| Crystal | Symmetry | Case | Method | Lowest ω_opt(Γ) (< 0 if imaginary) [cm⁻¹] |
|---|---|---|---|---|
| WSiC2 | P3m1 | +0.75% isotropic strain within the (0001) plane | PBEsol | 148.4 |
| In3GaN4 | Pm | strained +3.6% in shear between [010] and [100] | PBEsol | 84.03 |